Computed values

crystal & case & theory & remark & E$_{slab}$+ads − E$_{slab}$ − E$_{ads}$,free [eV] \\
\hline
AlCl3 adsorbed on low-cristobalite SiO2(101) with a surface Si–CH3 density of 4.9 nm⁻² & intact molecule, surface coverage 0.61 nm^-2 & RPA+rSE@PBEsol//r2SCAN+rVV10 & not checked against measurements; counts from the monomer, though the vapour can be largely dimers & -0.81 \\